Simulation summary

According to DFT (PBE), the (010) surface of HfTiVN3 (Imm2) (4.4 Å film) has a γ_surf of 1.2 J/m^2.

According to DFT (LDA), the L12 ScIn3 (111) surface (10.3 Å slab) (remark: doubtful: it includes the strain energy of another functional's geometry) has a γ_surf of 0.8 J/m^2.

At the PET-OMAD-S (machine-learned potential) level, the Cs2LiCl3 (110) surface (Cmcm) (4.2 Å slab) shows a γ_surf of 0.2 J/m^2.

According to DFT (r2SCAN), the 4H-Ag (0001) surface (P6_3/mmc) (16.5 Å slab) has a γ_surf of 0.9 J/m^2. Measurements on Ag (Fm-3m) find a mean surface energy of 1.14 J/m² (crystal-vapor).

According to DFT (r2SCAN), the (001) surface of KSbS2 (C2/c) (8.9 Å film) (remark: doubtful: it includes the strain energy of another functional's geometry) has a γ_surf of 0.2 J/m^2.

At the r²SCAN+D3(BJ) level, the (110) surface of tetragonal SrC2 (I4/mmm) (11.6 Å film) shows a γ_surf of 0.5 J/m^2.

At the DFT (PBEsol) level, the Li2RuSb2 (010) surface (Cmcm) (7.0 Å slab) shows a γ_surf of 0.2 J/m^2.

According to PET-OMat-S (machine-learned potential), the SrAg2 (110) surface (Imma) (8.2 Å slab) has a γ_surf of 0.6 J/m^2.

According to SevenNet-0 (machine-learned potential), the ZrSiO4 (100) surface (I-4m2) (3.7 Å slab) has a γ_surf of 0.5 J/m^2.

According to PET-OMat-S (machine-learned potential), the (11-20) surface of InAlSb2 (P3m1) (6.7 Å film) has a γ_surf of 0.4 J/m^2.

According to MACE-MPA-0 (machine-learned potential), the (11-20) surface of Ti2CN (R-3m) (7.6 Å film) has a γ_surf of 3.2 J/m^2.

At the PBE+D4 level, the anti-Ruddlesden-Popper Sr4Sb2O (100) surface (7.4 Å slab) (remark: doubtful: it includes the strain energy of another functional's geometry) shows a γ_surf of 0.9 J/m^2.

According to PET-OMat-S (machine-learned potential), the LaCo2Ge2 (100) surface (I4/mmm) (8.0 Å slab) has a γ_surf of 1.3 J/m^2.

According to PBEsol+D3(BJ), the antifluorite Li2Se (111) surface (10.3 Å slab) has a γ_surf of 0.7 J/m^2.

At the PET-MAD-S 1.6+D3(BJ) (machine-learned potential) level, the GaAl4Sb5 (11-20) surface (R3m) (4.4 Å slab) shows a γ_surf of 0.7 J/m^2.

At the DFT (LDA) level, the (0001) surface of SnO2 (P3221) (6.4 Å film) shows a γ_surf of 1.3 J/m^2.

At the DFT (PBEsol) level, the Cu2ZrP2 (0001) surface (P-3m1) (12.2 Å slab) shows a γ_surf of 0.8 J/m^2.

At the DFT (LDA) level, the (111) surface of Fe (Fm-3m) (11.8 Å film) (remark: doubtful) shows a γ_surf of 3.5 J/m^2. Experiment gives Fe (Im-3m) a mean surface energy of 1.95 J/m².

According to MACE-MPA-0 (machine-learned potential), the B20 RuSi (001) surface (9.5 Å slab) has a γ_surf of 2.0 J/m^2.

According to PET-OMat-S (machine-learned potential), the MgTe (10-10) surface (P6_3mc) (11.8 Å slab) has a γ_surf of 0.4 J/m^2.

According to PET-MAD-S 1.6 (machine-learned potential), the Hg2SeTe (11-20) surface (P3m1) (6.9 Å slab) has a γ_surf of 0.2 J/m^2.

According to DFT (PBEsol), the orthorhombic CoTe2 (010) surface (12.6 Å slab) (remark: doubtful: it includes the strain energy of another functional's geometry) has a γ_surf of 0.5 J/m^2.

According to DFT (LDA), the (110) surface of HgTe (F-43m) (6.9 Å film) (remark: doubtful: it includes the strain energy of another functional's geometry) has a γ_surf of 0.3 J/m^2.

According to vdW-DF-C09, the HfMoN2 (11-20) surface (P-6m2) (4.5 Å slab) (remark: doubtful: it includes the strain energy of another functional's geometry) has a γ_surf of 2.2 J/m^2.